chalcopyrite CuGaTe2 by evGW@r²SCAN => theoretical E_g^dir 1.181 eV [expt.: band gap 1.18 eV (chalcopyrite)]
LaF3 (space group P63/mmc) by DFT (PBEsol) => theoretical E_g^dir 6.117 eV [expt.: LaF3 (P-3c1): band gap 9.7 eV]
KNbN2 (space group Fd-3m) by hybrid DFT (HSE06) => theoretical E_g^dir 2.445 eV
MgBeZn4Se6 (space group P3m1) by SCAN+rVV10 => theoretical E_g^dir 2.080 eV
Sr2BiTaO6 (space group Fm-3m) by TPSS => theoretical E_g^dir 2.313 eV
RuO4 (space group C2/c), +1% biaxial strain in the (001) plane by HSE06+D3 => theoretical E_g^dir 3.937 eV, strain energy E_s -0.086 meV/atom, direction-averaged in-plane stress σ_ip (positive for tension) 0.204 GPa
C2Cl4N3P (space group Cmcm), 8 GPa by HSE06+D3(BJ) => theoretical E_g^dir 4.383 eV
B2PAs (space group Cm) by GFN1-xTB (tight binding) => theoretical E_g^dir 2.244 eV